RPBE predicts that a 5-atom palladium nucleus on the clean distorted cubic TaN(100) surface (unreacted with the surface) (remark: the same calculation in r2SCAN+rVV10 missed its lab check; rests on an intact structure that is metastable against reacting with the surface; a soft, vacancy-free slab, unlike the real crystal) has an energy change on going from the flat-lying to the heaped or upright form of 0.92 eV.

optB88-vdW//rev-vdW-DF2 gives the dissociation of adsorbed CH3CH(CH3)OH into adsorbed CH3CH(CH2)OH and H on CH2CHCH2-precovered Mo(110) (2.7 CH2CHCH2 per nm²) (1.12 nm² cell) (remark: the same calculation in rev-vdW-DF2 missed its lab check on clean surfaces' barriers; any barrier to entering the layer is left out) an energy of the activated complex relative to the reactant in the gas phase of 0.23 eV.

r²SCAN gives a free-standing 0.84 nm thick (001) film of NiSi in Pnma (12 atomic layers, both faces Si-terminated and cut 0.59 Å above the next Ni layer) (remark: magnetic here, unlike the bulk, perhaps spuriously; another spin state competes) a max. site magnetic moment of 0.06 μ_B, a min. on-site moment μ_min (negative if antiparallel to μ_max) of 0.00 μ_B and a sum of local magnetic moments per 12-atom cell of 0.34 μ_B.

rev-vdW-DF2 gives an ordered monolayer of the sulfonic acid C8H18O3S (R-SO3H → RSO3* + H*, R = octyl, H* on a surface anion) on bare SnO2(110) in the rutile structure (3.11 molecules per nm², 2 per cell) (remark: this kind of calculation missed its lab check; sensitive to the slab's thickness; such tilts were far too large) a mean θ_tilt (tail axis to surface normal) of 58 degrees.

HSE06 ΔSCF on r2SCAN geometries gives the O atom (of those within 4 Å) whose 1s level changes most at an O vacancy holding one H (charge -1; with two electrons trapped on metals) in amorphous indium gallium zinc oxide with an atomic ratio of In:Ga:Zn = 2:3:1 (remark: not checked against measurements; a learned potential made the glass; without the cell's charged background, about 0.2 eV higher per unit of positive charge; some sites may ionize in a larger cell; some sites aren't minima in HSE06; some sites include a lasting rearrangement of the glass; most sites are probably less stable than at charge +1) a mean O 1s binding-energy shift of the 3 sites coordinated by 1 In and 2 Ga, referenced to the mean for O in the defect-free film of -0.39 eV and an O 1s ⟨ΔE_b⟩ over the 3 sites with bonds to 1 In, 1 Ga and 1 Zn (zero at the mean O binding energy of the film without defects) of -0.38 eV.

r²SCAN predicts that an Au interstitial (Au(i)) in anosovite-type Ta3N5 has a net atomic charge of Au from Bader analysis, defect charge state +3 of 0.65 e and a net atomic charge of Au from Bader analysis, defect charge state +1 of 0.16 e.

optB88-vdW gives ZrS2 in P-3m1 (1T polytype, in shear on (0001) along [1-100], other stresses relaxed) (remark: the indices depend on the axes' setting, which may be turned 180° about c from the usual one) a true shear stress τ at γ = 1.4% of 0.12 GPa, a true shear stress τ at γ = 3.5% of 0.27 GPa, a true shear stress τ at γ = 7% of 0.42 GPa, a true shear stress τ at γ = 8.8% of 0.45 GPa, a true shear stress τ at γ = 9.4% of 0.44 GPa and a true shear stress τ at γ = 10.5% of 0.44 GPa.

r²SCAN predicts that an excess carbon atom in a-Ta75Si25 (in one cell, at the highest saddle of the easiest endless path, with nearby atoms Ta 2.02, Ta 2.05, Ta 2.11, Ta 2.30, Ta 2.33 Å away, without zero-point energy) (remark: not checked against measurements; for H in metallic glasses such barriers are mostly above the measured ones; a learned potential made the glass) has a permeation activation energy per atom relative to diamond of 0.60 eV.

HSE06 on r2SCAN geometries predicts that an O atom (bonded to 1 In, 1 Ga and 1 Zn; 3.24 Å from the defect) at an O vacancy holding two H (charge +2; as one H on metal and a hydroxyl; the missing O was bonded to 1 In, 1 Ga and 2 Zn; nearest metals Ga at 1.9 Å, Zn at 2.0 Å, In at 2.6 Å, Ga at 3.3 Å and Zn at 3.5 Å) in amorphous indium gallium zinc oxide with an atomic ratio of In:Ga:Zn = 1:1:4 (remark: such values missed their lab check; a learned potential made the glass; the structure isn't a minimum in HSE06) has a ¹⁷O quadrupolar coupling constant C_Q of 5.13 MHz.

HSE06 predicts that the complex formed by a Si dopant on a Hf site and a H interstitial (Si(Hf)–H(i)) in polar orthorhombic HfO2 in Pca21 (charge 0, spin 1/2, about C1 symmetry, nucleus: O with 1 Si at 1.64 Å and 2 Hf at 2.12 to 2.23 Å, 1.64 Å from the atom with the most spin) (remark: this charge is never the stable one; the electron may be partly the host's own) has a ¹⁷O isotropic hyperfine coupling constant of -25.7 MHz, an anisotropic ¹⁷O hyperfine coupling constant b (A∥ = a + 2b) of -5.66 MHz, a C_Q(¹⁷O) of 3.31 MHz, an electric field gradient asymmetry parameter of 0.74, a Voronoi spin population of the atom of 0.032 electrons and a s-projected spin magnetization within the atom's PAW sphere of 0.003 electrons.

G0W0@ωB97X-D3(BJ)//ωB97X-D3(BJ) gives gaseous BCl2(dmae) (name: dichloro(2-dimethylaminoethoxy)borane) an ionisation energy of occupied level 1, counted from the highest, degenerate levels grouped of 10.1 eV, an ionisation energy of occupied level 2, counted from the highest, degenerate levels grouped of 10.4 eV, an ionisation energy of occupied level 3, counted from the highest, degenerate levels grouped of 10.9 eV, an ionisation energy of occupied level 4, counted from the highest, degenerate levels grouped of 11.3 eV, an ionisation energy of occupied level 5, counted from the highest, degenerate levels grouped of 11.9 eV and an ionisation energy of occupied level 6, counted from the highest, degenerate levels grouped of 13.0 eV.

a mean-field microkinetic model on rev-vdW-DF2 (worse than guessing on published processes) predicts that thermal ALD of Ru on Ru(0001) from Ru(hfac)2(CO)2, then Al(CH3)3 (doses: 10 Pa for 2 s then 100 Pa for 10 s, with 5 s purges, hfac: hexafluoroacetylacetonate) (remark: this model missed its lab check; the model has no sink for the precursor's carbon, so any that stays limits growth; no growth of Ru, with solid C favoured; that may be false, as this functional puts deposition too far uphill) has a net Ru growth per cycle at 100 °C of 0.00 atoms/nm².

rev-vdW-DF2 gives deligation of acetylacetonate, Al(acac)Cl2* → AlCl2* + acac*, on Al-terminated Ni2Al3(10-11) (acac: acetylacetonate) (remark: this method puts whole depositions too far uphill) a Δ_rE for separately adsorbed species of 0.46 eV.

ωB97M-V//ωB97X-D3(BJ) gives gaseous WCl5(NiPr2) (name: pentachloro(diisopropylamido)tungsten) a N 2p component of the MO emptied upon vertical ionization of 46 %, a Cl 3p component of the MO emptied upon vertical ionization of 26 %, a W 5d component of the MO emptied upon vertical ionization of 13 %, a C 2p component of the MO emptied upon vertical ionization of 12 % and a root-mean-square (RMS) radius of the orbital from which the electron is removed in vertical ionization of 2.1 Å.

r2SCAN+rVV10 predicts that a single Mg adatom supported on a MoTe2 monolayer sheet (unreacted with the surface) (remark: this method missed its lab check) has an adatom adsorption energy vs. free atom, sign chosen so that positive means bound of 0.35 eV.

r2SCAN+rVV10 predicts that a free-standing ZrO2 slab (parent phase: antipolar orthorhombic Pbca, orientation: (210), cation layers: 8) (indexed on a 10.1 × 5.3 × 5.1 Å cell, with 3 H2O taken up on each face per 74 Å² cell) (remark: not checked against measurements) has a cation interlayer relaxation Δd_1,2 vs. bulk (counted from the surface inward, top and bottom averaged) of -2.6 %, a cation interlayer relaxation Δd_2,3 vs. bulk (counted from the surface inward, top and bottom averaged) of 1.1 %, a cation interlayer relaxation Δd_3,4 vs. bulk (counted from the surface inward, top and bottom averaged) of -0.5 % and a cation interlayer relaxation Δd_4,5 vs. bulk (counted from the surface inward, top and bottom averaged) of 0.5 %.

harmonic transition-state theory on RPBE//rev-vdW-DF2 gives Si2H6* splitting into 2 SiH3* on Si-terminated Mo3Si(110) precovered with 5.9 I per nm² (1.35 nm² cell) (remark: an adsorbed state may be short-lived; the layer rearranges into a higher form than its reference, and a lower one may exist) a base-10 logarithm of the per-site reverse rate constant in s⁻¹ at 300 °C and unit coverages of 3.6.

PBE0-D3(BJ)//ωB97X-D3(BJ) predicts that gaseous SbMe2(OSiMe3) (name: dimethyl(trimethylsiloxo)antimony) (remark: not checked against measurements; the ion is at best metastable) has an adiabatic electron affinity EA_ad of 0.00 eV and a vertical detachment energy (VDE) of the anion of 1.23 eV.

HSE06 ΔSCF on r2SCAN+rVV10 geometries gives a B atom (in BHO; bonded to O, and to 2 O of the surface) of the adsorbed product of the step O-H* + O-B(OH)2* → (O)2B(OH)* + H2O (earlier: BCl3 binds at O-H and loses Cl as HCl, then H2O replaces the grafted group's Cl with OH, releasing HCl (twice)) on amorphous SiO2 with 4.1 OH per nm² (coverage 0.69 per nm²) (remark: not checked against measurements; one small patch, and a learned potential made the glass; the surface is metastable, as it has a lower form; the product may have lower forms) a ΔBE(B 1s) vs. gas-phase BCl3 (reference B bonded to 3 Cl) of -0.86 eV.

PBEsol predicts that silicon as a solute on the (111) face of Ir in Fm-3m (unreconstructed, with the B step (close-packed, with a triangular microfacet), on the vicinal (332) surface with terraces 12.5 Å wide, one Si per 8.1 Å of step) (remark: the same calculation in r2SCAN+rVV10 missed its lab check) has a step binding energy (most stable step site vs. most stable terrace site, positive if the step is favored) of 0.82 eV, a change in step line energy upon Si segregation from the terrace to the step edge of -101 meV/Å, a log₁₀(θ_step/θ_terrace) for the most favorable step and terrace sites in the dilute Boltzmann limit at 25 °C of 13.9, a log₁₀(θ_step/θ_terrace) for the most favorable step and terrace sites in the dilute Boltzmann limit at 200 °C of 8.8 and a log₁₀(θ_step/θ_terrace) for the most favorable step and terrace sites in the dilute Boltzmann limit at 400 °C of 6.2.

HSE06 gives Pca21-phase ZrO2 with strontium on 3.12% of its cation sites, 1.56% of its O sites vacant to compensate and a further 3.12% vacant without compensation (stress-free, one quasi-random Zr31SrO61 cell) (remark: not checked against measurements) a computed band gap E_g (counting any defect levels) of 2.17 eV.

HSE06 predicts that a near-interface N dangling bond back-bonded to three Ga atoms in Al2SiO5/GaN(0001) (1.1 Å into the GaN from interface 2, the N face, (000-1), of GaN against Al2SiO5, total charge 0, reaction: N• + H2 → N-H + H) (remark: one path at one site in one model; not checked against measurements) has a ΔE_rxn (separated reactants → separated products) of -0.32 eV.

PW6B95-D3(BJ)//ωB97X-D3(BJ) gives the gas-phase ligand exchange GaF3 + Al(N(CH3)2)3 → Ga(N(CH3)2)F2 + Al(N(CH3)2)2F (remark: not checked against measurements) a ΔH_r(T = 298 K) of -81.8 kJ/mol.

r²SCAN gives a Zn atom (bonded to 4 O at 1.96 to 1.99 Å) in amorphous InZnO_x (In/Zn = 1/2) (defect-free, quenched sample 6) (remark: such values missed their lab check; a learned potential made the glass) a ⁶⁷Zn NQCC (C_Q) of -10.2 MHz and a quadrupolar asymmetry parameter η_Q of 0.76.

HISS gives H_i in a-In-Ga-O (In:Ga = 1:5) (180-atom sample no. 3, Fermi level at the conduction band minimum, against ½H2) (remark: a learned potential made the glass; not checked against measurements) a defect formation energy at the lowest-energy site (q = -1, OH beside two trapped electrons) of 0.09 eV.

HSE06 on r2SCAN geometries predicts that a Ga atom (bonded to 6 O; to 5 O without the defect; 3.81 Å from the defect) at interstitial H (charge -1; as H on metal; nearest metals In at 1.7 Å, Ga at 2.6 Å, In at 2.8 Å, In at 3.0 Å and In at 3.4 Å) in amorphous InGaO_x (In/Ga = 2/1) (remark: such values missed their lab check; a learned potential made the glass; usually not the lowest form at this charge; includes a lasting rearrangement of the glass) has a ⁷¹Ga quadrupole coupling constant (C_Q) of -23.0 MHz.

HSE06//r2SCAN+rVV10 predicts that the reaction F(g) → F(surface) on 4H-SiC(11-20), clean before adsorbing 29.8 F nm⁻² (1.07 nm² cell) (remark: r2SCAN+rVV10 missed its lab check on metals; a rebuilt layer, which a real surface needn't reach) has a mean reaction energy between zero coverage and this coverage of -4.62 eV.

r²SCAN predicts that missing O atom with N added, near the boundary of amorphous Hf0.5Zr0.5O2 on amorphous SiO2 (1.2 Å into the amorphous Hf0.5Zr0.5O2 from interface 1) (remark: one site in one model; shallow levels aren't counted; the passivant doesn't stay bonded at the defect; the defect moves or rebonds away from this site; includes a wider rearrangement of the stack; a more oxidized form may be more stable) has an equilibrium trap charge state with E_F at E_v of a-Hf0.5Zr0.5O2 of 5 e and an equilibrium defect charge in the n-type limit, E_F = E_C of amorphous Hf0.5Zr0.5O2 of -1 e.

HSE06 gives interstitial Cu inside the layer in free-standing monolayer 1T-PtSe2 (remark: the same atoms are lower as another defect; such values missed their lab check) an acceptor level (0/-) above E_v of 1.08 eV, an acceptor level (0/-) below E_c of 0.89 eV and a (0/-1) transition level referenced to vacuum of -5.05 eV.

PBE0-D3(BJ)//ωB97X-D3(BJ) gives the product complex of the gas-phase abstraction Rh(EtCp)(chd) + F → Rh(cyclo[CH2CHCHCHCHCH])(EtCp) + HF (doublet; chd: 1,3-cyclohexadiene) (remark: not checked against measurements) a H(298 K) − ΣH(free reactants, 298 K) of -246.7 kJ/mol.

r2SCAN-D4/SMD//B3LYP-D4 gives the oxidation of the Ge-Ge bond in the GeH(GeH3)(SiH3)-GeH3 cluster (a model for SiGe) by CH3C(O)OOH in aqueous medium (3 further explicit waters, etchant at 1 mol/L, one-step oxidation) (remark: this method missed its lab check; B3LYP-D4 and ωB97M-V disagree, so the saddle may be misplaced; ωB97M-V's barriers for Ge and SiGe are far above those from measured etch rates) a log10 of the Eyring rate constant per bond (s⁻¹) at 25 °C and 1 M etchant of -3.3.

RPBE//rev-vdW-DF2 predicts that the reaction BOC(CH3)(CHC(CH3)(O))* → acac* + B* on Rh(100) (acac: acetylacetonate) has a barrier height from the adsorbed reactant to the transition state of 1.16 eV.